According to DFT-PBEsol, monoclinic silver orthovanadate ((001)-plane biaxial strain: -2.25%, cell clamped out of plane) has an electron effective mass m* of 1.14 m_e.
At the mBJ level, Na2Zn2O3 (P21/c) (-3.6% biaxial strain in the (100) plane, other dimensions held) shows an electron effective mass m* of 0.44 m_e.